DFT results

Q: What does DD-r²SCAN give for a N_O-v_La pair in rhombohedral LaAlO₃ (lowest-energy configuration for each charge state) (remark: rough, as the host's stress is far from linear; its two charges lie on unlike sites or axes; not checked against measurements)?
A: The pressure coefficient of the transition level's height above the valence band (+1/-3) is 0 meV/GPa and the pressure coefficient of the transition level's depth below the conduction band (+1/-3) is -8 meV/GPa.